Calculated properties

Q: What does HSE give for Sc2Co5NiB4 in Cmmm (remark: doubtful: the cell and its end members may not have kept one structure)?
A: The energy of mixing from ScCo3B2 and ScNi3B2 in the P6/mmm structure is 6.603 meV/atom.